Calculated properties

With r2SCAN, we obtain for HfGa (space group Pbcm) a reflectance (450 nm) of 47 %, a reflectance (550 nm) of 51 %, a reflectance (633 nm) of 53 % and a reflectance (650 nm) of 53 %. Calculations on CaPdAu2Ga4 (space group R-3m) with r2SCAN yield a volume of 19.4 Å³/atom.